[DFT (PBEsol)] HfZrTiN3 (11-20) (P3m1, trigonal), film thickness 6.3 Å: γ_surf = 2.9 J/m2
[DFT (r2SCAN)] NbMo3Se8 (Pmm2, orthorhombic): calculated energy band gap = 0.0 eV
[DFT (r2SCAN)] indium(III) nitride (11-20), film thickness 7.2 Å: VBM depth below vacuum = 5.5 eV
[RPBE] W2Ni (100) (I4/mmm, tetragonal), film thickness 8.0 Å: workfunction = 4.0 eV
[DFT (PBE)] ordered W0.5Mo0.5Si2, film with its surfaces parallel to the (100) planes, film thickness ca. 8 Å, Miller indices {001} in the underlying tetragonal lattice, As substitution at the outermost Si positions: calculated energy band gap = 0.0 eV
[GFN1-xTB (tight binding)] PbSi2N4 (Pm, monoclinic): m_e* = 1.01 mₑ
[hybrid DFT (HSE06)] Ge2SiC3 (010) (Cm, monoclinic), film thickness 6.4 Å: calculated lowest direct bandgap = 1.060 eV
[SevenNet-l3i5 (machine-learned potential)] Na2SrCdSb2 (Pmc21): formation energy from the elements = -0.6 eV atom⁻¹
[DFT (PBE)] C15 HfW2 (Fd-3m, cubic): N(E) within ~0.4 eV of E_F = 0.442 states/eV per atom
[DFT (PBE)] Zr2Al (I4/mcm), (101) surface, 16.9 Å film: workfunction = 3.6 eV
[DFT (r2SCAN)] A15 trichromium silicide, Zn(Si) center, 25% Zn substitution: a-axis lattice constant = 4.485 angstrom, mean dopant–neighbour distance over the 12 closest atoms = 2.524 angstrom, lattice volume change on a per-atom basis = 0.837 %
[r²SCAN+D3(BJ)-ATM+SOC] ordered PtGe0.5Si0.5 (001) (P2_1, monoclinic), film thickness 10.9 Å: N(E) within ~0.2 eV of E_F = 0.333 states/eV per atom
[LAK] Zn3Ag5 (Amm2, orthorhombic) (remark: doubtful: it includes the strain energy of another functional's geometry): formation energy from the elements = 0.1 eV atom⁻¹
[r²SCAN+D3(BJ)] CdI2-type MgI2 (P-3m1), sheet, 2 layers: conduction band minimum below the vacuum level = 2.5 eV
[DFT-LDA] Co4Cu (Immm, orthorhombic): N(E) within ~0.2 eV of E_F = 0.975 states/eV per atom, spin polarization near the Fermi level = -67.09 %, largest single-site spin moment (m_max) = 1.584 Bohr magnetons
[HSE06@PBE] ordered Cd0.5Hg0.5S (P3m1, trigonal): calculated energy band gap = 1.0 eV